First-principles data

Ag2In3Sn (Fmm2) by GGA-PBEsol → formation energy -0.06 eV per atom
Cu4PtRuMg2 (I4/mmm, No. 139) by GGA-PBEsol → transverse speed of sound in a polycrystal 2.478 km/s, elastic Debye temperature 349.2 K
PdAg7 (Fm-3m) by r²SCAN → density 10.57 g/cm³, mean distance to the nearest neighbour 2.881 Å, lattice constant a 8.149 Å, mean distance from the Ag site to its 12 nearest neighbours 2.881 Å
Ga3AlZn4La2 (C222, No. 21) by r2SCAN+SOC → formation energy -0.54 eV per atom